crystal & system & functional & remark & result \\
\hline
bare C54-phase TiSi$_2$(001) & F atom (bonded to Mo) of intact adsorbed MoF6, adsorbate coverage of 0.64 per nm² & RPBE ΔSCF on r2SCAN+rVV10 geometries & its lab check passed, but had no case like this; the thin slab distorts; the surface is metastable, as it has a lower form; partly dissociated, with a bond stretched by over 18%; at best metastable, as a reacted form is lower; a bond of the surface opens & binding energy of the F 1s photoemission line (zero at the Fermi level, calibrated using one measured line) 683.57 eV \\
amorphous SiO2 with 2.1 OSiMe3 and 2.1 OH per nm² & F atom (bonded to Si of the surface) of reacted MoF6 (split into CH3F5Mo (with CH3 from the slab, with no bond to the surface) and F (on Si)), adsorbate coverage of 0.69 per nm² & r2SCAN ΔSCF on r2SCAN+rVV10 geometries & its lab check passed, but had no case like this; one small patch, and a learned potential made the glass; the surface is metastable, as it has a lower form; other products may be lower & F 1s core-level binding energy (CLBE, from the surface's pre-adsorption vacuum level, aligned to one measured peak) 691.64 eV \\
amorphous HfO$_2$ bearing 6.7 OH groups per square nanometer & F atom (bonded to B; accepting an H bond from O; one of 2 alike) of intact adsorbed BF3, adsorbate coverage of 0.84 per nm² & HSE06 ΔSCF on r2SCAN+rVV10 geometries & its lab check passed, but had no case like this; one small patch, and a learned potential made the glass; a bond of the surface opens & F 1s core-level binding energy (CLBE, from the surface's pre-adsorption vacuum level, aligned to one measured peak) 690.82 eV \\
amorphous Al2O3 with 7.2 F per nm² & surface F atom (bonded to Al; 1.0 Å above the adsorbate-free surface's top heavy atom) beside intact adsorbed BF3, coverage 0.90 per nm² & PBEsol ΔSCF on r2SCAN+rVV10 geometries & its lab check passed, but had no case like this; one small patch, and a learned potential made the glass; the surface is metastable, as it has a lower form; a bond of the surface opens & F 1s core-level binding energy (CLBE, from the surface's pre-adsorption vacuum level, aligned to one measured peak) 691.20 eV \\
β-Si3N4(0001) with 6.0 F and 6.0 NH per nm² & surface F atom (bonded to Hf of the adsorbate; accepting an H bond from N; 0.6 Å above the adsorbate-free surface's top heavy atom) beside reacted Hf(OMe)4 (turned into C4H12FHfO4 (with F from the slab, on Si)), adsorbate coverage of 0.67 per nm² & PBEsol ΔSCF on r2SCAN+rVV10 geometries & its lab check passed, but had no case like this; other products may be lower & F 1s core-level binding energy (CLBE, from the surface's pre-adsorption vacuum level, aligned to one measured peak) 689.35 eV \\
monoclinic HfO$_2$(010) sandwiched between TiN(001) electrodes with an excess of 7.5 O atoms/nm² & added F atom (bonded to 1 Ti at 1.98 Å and 1 Hf at 2.02 Å with an angle of 127°; 1.6 Å into the monoclinic HfO2(010) from the electrode's outer plane) at F on O's site (1.6 Å into the monoclinic HfO2(010) from the electrode's outer plane) in a stack & r2SCAN ΔSCF & atoms' shifts narrowly missed their lab check; one small model of the interface; the oxide's binding energies are probably too high & fluorine 1s photoelectron binding energy E$_b$ below the Fermi level, calibrated to one experimental reference line 685.24 eV \\
amorphous InGaZnO$_4$ bearing 6.9 OH groups per square nanometer & F atom (bonded to Si; F-Si 1.66 Å) of intact adsorbed SiF4, adsorbate coverage of 0.86 per nm² & r2SCAN ΔSCF on r2SCAN+rVV10 geometries & its lab check passed, but had no case like this; one small patch, and a learned potential made the glass; the surface is metastable, as it has a lower form; a bond of the surface opens & F 1s core-level binding energy (CLBE, from the surface's pre-adsorption vacuum level, aligned to one measured peak) 691.53 eV \\
bare (0001)-oriented ruthenium surface & F atom (in F5Mo; bonded to Mo, and to Ru of the surface; F-Mo 1.98 Å, F-surface Ru 2.17 Å; one of 2 alike) of the adsorbed product of the step MoF6 → MoF5* + F*, adsorbate coverage of 0.99 per nm² & RPBE ΔSCF on r2SCAN+rVV10 geometries & its lab check passed, but had no case like this; the product may have lower forms & binding energy of the F 1s photoemission line (zero at the Fermi level, calibrated using one measured line) 684.06 eV \\
bare AlN(10-10) & F atom (bonded to Al of the surface) of reacted CF2 (split into CF (on Al and N) and F (on Al)), coverage 1.08 per nm² & r2SCAN ΔSCF on r2SCAN+rVV10 geometries & its lab check passed, but had no case like this; other products may be lower & F 1s core-level binding energy (CLBE, from the surface's pre-adsorption vacuum level, aligned to one measured peak) 689.13 eV \\
a-HfO$_2$/a-InGaZnO$_4$ stack & added F atom (bonded to 2 Hf at 2.06 to 2.26 Å with an angle of 119°; 2.7 Å into the amorphous HfO2 from the interface) at an O vacancy with added 2 F (charge +2; 0.9 Å into the amorphous HfO2 from the interface) in a stack & PBEsol ΔSCF on HSE06 geometries & atoms' shifts narrowly missed their lab check; one small model of the interface; includes a wider rearrangement of the stack; atoms move off their sites & E$_B$(F 1s) with respect to the VBM of a-InGaZnO$_4$, calibrated with a single experimental peak 683.29 eV \\
Si(111) slab with every first-layer Si terminated by a single CH$_3$ & F atom (bonded to Si of the surface) of reacted BF3 (split into CH3BF2 (with CH3 from the slab, with no bond to the surface) and F (on Si)), adsorbate coverage of 0.87 per nm² & PBEsol ΔSCF on r2SCAN+rVV10 geometries & its lab check passed, but had no case like this; other products may be lower & F 1s core-level binding energy (CLBE, from the surface's pre-adsorption vacuum level, aligned to one measured peak) 689.54 eV \\
pristine RuAl(110) & F atom (bonded to C; one of 3 alike) of intact adsorbed CF3COOH, adsorbate coverage of 1.00 per nm² & r2SCAN ΔSCF on r2SCAN+rVV10 geometries & its lab check passed, but had no case like this & binding energy of the F 1s photoemission line (zero at the Fermi level, calibrated using one measured line) 687.78 eV \\
bare (111)-oriented rhodium surface & F atom (bonded to 3 Rh of the surface) of reacted SF6 (split into F3S (on Rh) and 3 × F (on Rh)), adsorbate coverage of 1.01 per nm² & RPBE ΔSCF on r2SCAN+rVV10 geometries & its lab check passed, but had no case like this; other products may be lower & binding energy of the F 1s photoemission line (zero at the Fermi level, calibrated using one measured line) 682.72 eV \\
Mo(110) with half a monolayer of O adsorbed at three-fold hollows in a (2×1) pattern & F atom (bonded to 3 Mo of the surface; one of 2 alike) of reacted F2 (split into 2 × F (on Mo)), adsorbate coverage of 0.89 per nm² & r2SCAN ΔSCF on r2SCAN+rVV10 geometries & its lab check passed, but had no case like this; other products may be lower & binding energy of the F 1s photoemission line (zero at the Fermi level, calibrated using one measured line) 684.38 eV \\
gaseous phosphorus pentafluoride (PF5) & F atom (bonded to P; F-P 1.54 Å; one of 3 alike), isolated molecule & RPBE ΔSCF on r2SCAN+rVV10 geometries & - & E$_B$(F 1s) (E$_{vac}$ = 0, calibrated to one experimental line) 694.99 eV; chemical shift ΔE$_b$ of the fluorine 1s binding energy relative to fluorine bonded to hydrogen in HF vapour 0.68 eV \\
bare NiSi(010), in the setting Pnma, whose b is the shortest axis & F atom (bonded to Si of the surface) of reacted SiF2 (split into FSi (on Ni and Si) and F (on Si)), coverage 0.89 per nm² & r2SCAN ΔSCF on r2SCAN+rVV10 geometries & its lab check passed, but had no case like this; the thin slab distorts; the surface is metastable, as it has a lower form; other products may be lower & binding energy of the F 1s photoemission line (zero at the Fermi level, calibrated using one measured line) 685.06 eV \\
Ir(111)-(2×2) with 0.25 ML of O in fcc sites & F atom (bonded to B, and to Ir of the surface) of intact adsorbed BF3, adsorbate coverage of 0.98 per nm² & PBEsol ΔSCF on r2SCAN+rVV10 geometries & its lab check passed, but had no case like this; a bond of the surface opens & binding energy of the F 1s photoemission line (zero at the Fermi level, calibrated using one measured line) 684.42 eV \\